DFT results

| crystal | symmetry | case | theory | remark | result |
|---|---|---|---|---|---|
| Na/Al co-substituted wurtzite ZnO with cation-site fractions of 4.17% Na and 4.17% Al | - | fully relaxed Zn44Na2Al2O48 supercell, one special quasi-random structure | r2SCAN | not checked against measurements | static permittivity perpendicular to c (at fixed strain) 8.56; static permittivity along c (at fixed strain) 9.45 |
| a 4-atom Sn cluster on bare α-Al2O3(0001) | - | lowest form found, unreacted with the surface | PBEsol | the same calculation in r2SCAN+rVV10 missed its lab check; the flat form isn't level | binding energy per atom against isolated adatoms (positive if bound) 1.11 eV; energy to detach one atom as an isolated adatom 1.51 eV; energy to split into adsorbed clusters of 2 and 2 atoms 2.23 eV |
| a free-standing (001) film of 6 cation layers cut from polar orthorhombic (Pca21) ZrO2 | - | polar axis c, at +3% biaxial strain, with 1 × (OH⁻ added on the positive face and H⁺ added on the negative face) per 28 Å² cell | LDA on r2SCAN+rVV10 geometries | not checked against measurements; includes the effect of the field from its faces' net charge; rough, as the bare film leaves this phase | energy change from the bare film (per pair of charges put on the faces, taking up H2O, negative if favorable) -0.389 eV |
| wurtzite Al0.83Sc0.17N doped with 8.33% In on the cation sites | - | fully relaxed, single Al36Sc8In4N48 SQS, single domain | LDA | the same calculation in r2SCAN+rVV10 missed its lab check | piezoelectric constant d33 11.6 pm/V; piezoelectric constant d31 -4.6 pm/V; piezoelectric constant d15 -3.6 pm/V; piezoelectric constant d33,f of a clamped film (along c) 7.29 pm/V |
| gaseous Mo(NtBu)Cl | - | name: (tert-butylimido)chloromolybdenum | binary-encounter-Bethe (BEB) theory on Hartree-Fock orbitals with an ωB97M-V threshold | not checked against measurements; Hartree-Fock's electronic state may differ from DFT's | electron-impact ionization rate coefficient (Maxwellian electrons, kT = 2 eV) 5.7e-16 m³/s; electron-impact ionization rate coefficient (Maxwellian electrons, kT = 3 eV) 4.2e-15 m³/s; electron-impact ionization rate coefficient (Maxwellian electrons, kT = 5 eV) 2.6e-14 m³/s; electron-impact ionization rate coefficient (Maxwellian electrons, kT = 10 eV) 1.4e-13 m³/s |
| the reaction Al(CH3)3Br* + MoO2Br* → Al(CH3)2Br* + MoO2(CH3)Br* on Mo(110) | - | - | harmonic transition-state theory on rev-vdW-DF2 | this method missed its lab check on barriers; an adsorbate has partly split; a pose with a barely broken bond is lower; the path may rise further; only an estimate, as no saddle converged; a reactant or product has no intact minimum; further bonds break past the saddle | log10 of the forward rate constant in s⁻¹ (200 °C, per site at unit coverages) 1.6; log10 of the forward rate constant in s⁻¹ (300 °C, per site at unit coverages) 3.4; log10 of the forward rate constant in s⁻¹ (400 °C, per site at unit coverages) 4.6 |
| clean, atomically flat fcc Rh(111) | - | surface area per cell: 100 Å² | LAK + Boltzmann transport | the same calculation in r2SCAN missed its lab check | diffuseness 1 - p of electron scattering (share of drift momentum lost, 0 if specular) 0.654; added resistivity times thickness per surface of a thick film 3.39 μΩ cm nm; diffuseness 1 - p of electron scattering (share of drift momentum lost, 0 if specular) (before relaxation) 0.654; added resistivity times thickness per surface of a thick film (if it were fully diffuse) 5.18 μΩ cm nm |
| Al/Co-terminated CoAl(110) with adsorbed CH2CHCCH | - | - | detailed balance with unit sticking on rev-vdW-DF2 | this method missed its lab check on binding energies | log10 of the desorption rate constant in s⁻¹ (200 °C) -13.9; log10 of the desorption rate constant in s⁻¹ (300 °C) -8.0; log10 of the desorption rate constant in s⁻¹ (400 °C) -4.0 |
| Al5W | P6322 | Al on W's site | PBEsol + defect scattering theory | not checked against measurements; only the initial slope, as a whole at.% may add far less | residual resistivity in the dilute limit (averaged over directions) 111 μΩ cm per at.% |
| gas-phase dissociative electron attachment e⁻ + Mo(iPrCp)2H → Mo(iPrCp)H + iPrCp⁻ | - | - | r2SCAN-D4//ωB97X-D3(BJ) | not checked against measurements; a ground state's spin is unsure | thermochemical threshold energy at 0 K 3.18 eV |
| Ni1 Si1 | Pnma | freestanding 2.34 nm thick membrane with (010) surface orientation, made, number of atomic layers: 14, T: 300 K, transport axis: [001] | RPBE on rescaled r2SCAN geometries | not checked against measurements | ballistic conductance per width (Fermi level shifted by -0.2 eV) 11.7 G₀/nm; ballistic conductance per width (Fermi level shifted by -0.1 eV) 12.3 G₀/nm; ballistic conductance per width (Fermi level shifted by +0.1 eV) 12.0 G₀/nm; ballistic conductance per width (Fermi level shifted by +0.2 eV) 13.6 G₀/nm |
| AlMe2Cl adsorbed on TiN(111), with a full layer of F in the places of the next N | - | molecular adsorption, coverage 1.08 nm⁻² | vdW-DF2 | not checked against measurements; an idealized termination; counts from the monomer, though the vapour can be largely dimers | adsorption energy (negative if bound) -0.49 eV |